Calculated properties

1. cubic W2VNb [F-43m]: PET-OMAD-S (machine-learned potential) isotropic shear modulus μ (Hill approximation) 66.72 GPa, Young's modulus (Voigt–Reuss–Hill average) 182.0 GPa, elastic constant C11 324.7 GPa, elastic constant C12 172.1 GPa, elastic constant C44 61.00 GPa, Poisson's ratio (Hill) 0.364
2. Ba3CoN2O [P4/mmm]: DFT-HSE06 isotropic shear modulus μ (Hill approximation) 30.87 GPa, Young's modulus (Voigt–Reuss–Hill average) 76.60 GPa, elastic constant C11 99.18 GPa, elastic constant C12 37.54 GPa, elastic constant C13 22.65 GPa, elastic constant C33 83.45 GPa